Calculated properties

* ZrVSi4 [F222]: AM05 atomic volume 14.3 Å³/atom
* CdSn2Cl6 [P-31m]: LDA bulk modulus B 50 GPa
* TaTiCN [P4/mmm], neutral point defect C_{N}, 32-atom simulation cell: r²SCAN average nearest-neighbor outward relaxation at the defect site -0.040 Å, largest displacement of a host atom 0.053 Å
* LaGa2 [P6/mmm], (10-11) face, 5.7 Å thick: PET-OMat-S (machine-learned potential) γ_surf 0.77 J m⁻²
* Ta4BC [I422]: LDA electronic density of states near the Fermi level (within about 0.4 eV) 0.439 states/eV per atom
* YHfTi2 [Pmm2]: PBE a 3.178 Å, b-axis lattice constant 4.926 Å, lattice parameter c 5.664 Å, ρ 6.801 g/cm^3, mean nearest-neighbour (NN) spacing 3.006 Å, mean Ti–neighbor distance (12 nearest neighbors) 3.160 Å
* ScCuP2 [P4/nmm], (100) surface, 3.6 Å film: PBE mean nearest-neighbour (NN) spacing 2.365 Å, z_max − z_min of the slab's atomic positions 2.966 Å, shortest interatomic contact 2.294 Å
* LiMg6MnO8 [P4/mmm], neutral point defect V_{O} (next to 2 Li and 4 Mg), 32-atom cell, chemical potentials of the pure elements: PBEsol E_f 5.95 eV
* ordered W0.25Mo0.75 [R-3m], (0001) face, 5.4 Å thick: PBEsol γ_surf 3.54 J m⁻²
* 3R-MoS2 [R3m], neutral Mo-on-S antisite (site 2 of 2), under -1% of biaxial strain in the (0001) plane, 36-atom cell: rev-vdW-DF2 average nearest-neighbor outward relaxation at the defect site 0.001 Å, largest displacement of a host atom 0.113 Å
* CdSnO3 [R32], Bi substituting for Sn, 1 in 6: PBEsol substitutional energy 2.14 eV
* tetrataenite (NiFe), (110) face, 5.3 Å thick: PBE mean nearest-neighbour (NN) spacing 2.484 Å, z_max − z_min of the slab's atomic positions 3.516 Å, shortest interatomic contact 2.475 Å
* TiSnSi2O8 [P3m1]: MACE-MPA-0 (machine-learned potential) frequency of the highest optical mode at Γ in the computed cell 1114 cm^-1
* Hg2PBr [R3m], 2D sheet, N = 3 layers: PBE+D3(BJ) (remark: doubtful) electron work function 5.17 eV
* WC-type VN [P-6m2], (11-20) surface, 5.5 Å film: PBEsol (remark: doubtful: it includes the strain energy of another functional's geometry) γ_surf 3.49 J m⁻²
* CsBa2PI2 [P-6m2], point defect Te_{I}, substitution level 1/8: r²SCAN substitutional energy 1.30 eV
* HfZrCN [R3m], (11-20) surface, 9.7 Å film: PBEsol mean nearest-neighbour (NN) spacing 2.191 Å, z_max − z_min of the slab's atomic positions 8.076 Å, shortest interatomic contact 2.117 Å
* Sn2SiGeO8 [Imm2]: PBE+D3(BJ) (remark: doubtful: the cell and its end members may not have kept one structure) energy relative to the composition-weighted average of SnGeO4 and SnSiO4 in their I41md forms 3.327 meV atom⁻¹
* Ir2PdNiGe4 [Pm]: PW91 electronic density of states near the Fermi level (within about 0.4 eV) 0.281 states/eV per atom
* Ba2AlSb [Amm2]: PET-OMat-S (machine-learned potential) heat of formation -0.61 eV/atom
* Ta2Co [I4/mcm]: MACE-MPA-0 (machine-learned potential) heat of formation -0.26 eV/atom
* GaAl2As3 [Imm2], (010) face, 6.1 Å thick: LDA electron affinity (EA) 5.03 eV
* Li7ZnSi4 [Cm], pair in the middle configuration: r²SCAN (remark: doubtful) energy change ΔE on forming the pair from isolated defects 0.004 eV
* BiSb3Se6, Cd substituting for Sb (site 1 of 3) in a sheet, 1 in 6: PBEsol (remark: doubtful) substitutional energy 0.03 eV